Simulation summary

Mn15Ca8KSb16 (space group #8)
functional: r²SCAN+rVV10
remark: the magnetic order is undecided
total magnetic moment per atom: 0.13 μB per atom

Ta2Bi4O11 (space group #2)
functional: hybrid DFT (HSE06)
assured electron DOS mass mde calculated with the HSE06 hybrid functional: 2.54 m_e
smallest HSE06 direct gap between the first and second conduction bands near the band edge (up to 5 eV): 0.05 eV

MoRb2Se4 (space group #62)
functional: r²SCAN+rVV10
calculated band gap: 1.13 eV

ordered W0.875Mo0.125Se2 (space group #187), (0001) facet
functional: the study of adsorption in HSE06 (starting from r²SCAN+rVV10's structures)
remark: on one of two sides that nearly tie
CO adsorption energy (HSE06): 0.01 eV

LaSeS (space group #14), S vacancy defect
functional: a hydrogen-like model (on r²SCAN's band mass)
remark: a hydrogen-like estimate
HSE06-calculated depth of the deepest sulfur vacancy defect level, measured from the nearer of the VBM and CBM: 0.03 eV
donor level below the CBM (HSE06): 0.01 eV

K3BiAs6Se12 (space group P-3)
functional: hybrid DFT (HSE06)
calculated minimum direct energy gap: 2.15 eV
calculated band gap with SOC: 1.88 eV

BeZn3Te4 (space group #121)
functional: hybrid DFT (HSE06)
calculated band gap: 2.73 eV

Cd4ZnTe5 (space group R3m)
functional: DFT (r2SCAN)
volumetric mass density: 5.66 g/cm3
decomposition energy (negative if stable): 14 meV/atom
E_coh: 2.26 eV atom⁻¹

NaSmTe2 (space group R-3m)
functional: r²SCAN+rVV10
V/N: 32.3 A^3/atom

β-calcium nitride
functional: DFT (r2SCAN)
total magnetic moment per atom: 0.00 μB per atom

Zn3WN4 (space group Pmn21), (110) surface
functional: DFT (r2SCAN)
surface energy: 1.03 J m-2

NbIn7Ag8Te8Se8 (space group #5)
functional: r²SCAN+rVV10
V/N: 30.3 A^3/atom

BiIn2Se (space group #141), neutral Se vacancy defect
functional: r²SCAN+rVV10
net magnetic moment of the vacancy supercell relative to the pristine supercell: 0.00 Bohr magnetons

La2MgNi2 (space group P4/mbm)
functional: DFT (r2SCAN)
bulk modulus B: 57 GPa

Sn4CaTe5 (space group #139)
functional: DFT (r2SCAN)
VB1–VB2 splitting at the VBM: 0.48 eV

ReU2 (space group #12)
functional: DFT (r2SCAN)
V/N: 18.5 A^3/atom